- Na2PbHf3O8 [R3m]: DFT-r2SCAN r2SCAN band gap without spin-orbit coupling 3.77 eV
- RbPbLaCl6 [P-31c]: r2SCAN+rVV10 shifted to the HSE06 gap direct absorption onset at α = 1 μm⁻¹ 5.79 eV, calculated absorption edge offset above E_g 0.07 eV, direct absorption onset at α = 10 μm⁻¹ 5.88 eV, direct optical absorption coefficient α at λ = 589 nm 0.00 per μm, limiting efficiency of a 0.5-micrometre-thick solar cell based on the direct absorption spectrum 0.0 %